First-principles data

formula  system  functional  remark  C 1s binding energy shift relative to C bonded to 2 O and C in gas-phase AcOH [eV]
low-cristobalite SiO2 (101) facet terminated by single silanols at 4.9/nm²  C atom (in C2H3Cl2HfO2; bonded to 2 O and C) of the adsorbed product of the step O-HfCl3* + AcOH → O-HfCl2(OAc)* + HCl (earlier: HfCl4 binds at O-H and loses Cl as HCl), at a coverage of 0.61/nm²  HSE06 ΔSCF on r2SCAN+rVV10 geometries  not checked against measurements; the product may have lower forms; less sure, as electrons probably drifted into a level that the hole pulls down  -0.18